First-principles data

| Compound | Space group | Theory | Remark | ΔH_mix relative to PbSnCdSe3 (Imm2) and PbSnMgSe3 (Imm2) [meV/atom] |
|---|---|---|---|---|
| CdMgSn2Pb2Se6 | C2 | vdW-DF-cx | doubtful: it includes the strain energy of another functional's geometry | 0.224 |